{"formula": "BaCuSb2", "sg": "#63", "xc": "r2SCAN+rVV10", "small-sphere absorption in water over the 400–700 nm range [μm²/μm³]": 17, "small-sphere absorption in water over the 700–1350 nm range [μm²/μm³]": 7.7}
{"formula": "Sc3Ni2", "sg": "P-3m1", "xc": "DFT-r2SCAN", "small-sphere absorption in water over the 400–700 nm range [μm²/μm³]": 18, "small-sphere absorption in water over the 700–1350 nm range [μm²/μm³]": 7.3}
{"formula": "SrPd3CuB", "sg": "P6/mmm", "xc": "DFT-r2SCAN", "small-sphere absorption in water over the 400–700 nm range [μm²/μm³]": 19, "small-sphere absorption in water over the 700–1350 nm range [μm²/μm³]": 6.5}
{"formula": "Ba2Mg2GeSi", "sg": "P4mm", "xc": "DFT-r2SCAN", "small-sphere absorption in water over the 400–700 nm range [μm²/μm³]": 11, "small-sphere absorption in water over the 700–1350 nm range [μm²/μm³]": 1.7}
{"formula": "Cu2Si", "sg": "#12", "xc": "DFT-r2SCAN", "small-sphere absorption in water over the 400–700 nm range [μm²/μm³]": 13, "small-sphere absorption in water over the 700–1350 nm range [μm²/μm³]": 4.0}
{"formula": "La2Rh6SnB", "sg": "R-3m", "xc": "DFT-r2SCAN", "small-sphere absorption in water over the 400–700 nm range [μm²/μm³]": 19, "small-sphere absorption in water over the 700–1350 nm range [μm²/μm³]": 4.2}
{"formula": "CaMg2Al2", "sg": "#139", "xc": "DFT-r2SCAN", "small-sphere absorption in water over the 400–700 nm range [μm²/μm³]": 16, "small-sphere absorption in water over the 700–1350 nm range [μm²/μm³]": 4.8}
{"formula": "Ni2ZnIn", "sg": "#225", "xc": "DFT-r2SCAN", "small-sphere absorption in water over the 400–700 nm range [μm²/μm³]": 24, "small-sphere absorption in water over the 700–1350 nm range [μm²/μm³]": 7.6}
{"formula": "La2Ir2Si2C", "sg": "C2/m", "xc": "DFT-r2SCAN", "small-sphere absorption in water over the 400–700 nm range [μm²/μm³]": 14, "small-sphere absorption in water over the 700–1350 nm range [μm²/μm³]": 4.8}
{"formula": "Sc4RuPd2Sn", "sg": "R-3m", "xc": "DFT-r2SCAN", "small-sphere absorption in water over the 400–700 nm range [μm²/μm³]": 19, "small-sphere absorption in water over the 700–1350 nm range [μm²/μm³]": 8.5}
{"formula": "Sc2MnGe2", "sg": "#127", "xc": "DFT-r2SCAN", "small-sphere absorption in water over the 400–700 nm range [μm²/μm³]": 15, "small-sphere absorption in water over the 700–1350 nm range [μm²/μm³]": 7.1}
{"formula": "TaRuPd2", "sg": "#123", "xc": "DFT-r2SCAN", "small-sphere absorption in water over the 400–700 nm range [μm²/μm³]": 8.2, "small-sphere absorption in water over the 700–1350 nm range [μm²/μm³]": 2.7}